| compound | symmetry | functional | volume [Å³/atom] |
|---|---|---|---|
| Th2CuAl | Amm2 | r²SCAN | 24.7 |